Calculated properties

At the rev-vdW-DF2 level, atomic F adsorbed on Co/Si-terminated CoSi2(110) shows a minimum adsorbate–surface F–Si distance of 1.65 Å. At the rev-vdW-DF2 level, MoF6 on Si-terminated tetragonal MoSi2(112) with 7.3 preadsorbed F atoms per nm² (1.24 nm² cell) (remark: the surface itself rearranges; the layer rearranges into a higher form than its reference, and a lower one may exist; may include a further rebuilding of the surface) shows a minimum adsorbate–surface F–Si distance of 1.71 Å and a longest Mo-F bond length in the adsorbate of 2.26 Å.